{"formula": "triclinic PdTeBrCl", "sg": "P-1", "xc": "rev-vdW-DF2", "volumetric mass density [g/cm³]": 5.79, "energy relative to competing phases [meV per atom]": -6}
{"formula": "tetragonal Mg2MnF6", "sg": "P4_2/mnm", "xc": "HSE06, on the structure from r²SCAN+U", "clamped-ion dielectric permittivity ε(∞)": 2.04}
{"formula": "calciotantite (CaTa4O11)", "xc": "DFT (r2SCAN)", "B0 [GPa]": 189}
{"formula": "orthorhombic ScIrAl", "sg": "Pnma", "case": "treated as non-magnetic", "xc": "DFT (r2SCAN)", "modulus of elasticity in shear [GPa]": 43.3, "elastic modulus (E) [GPa]": 118}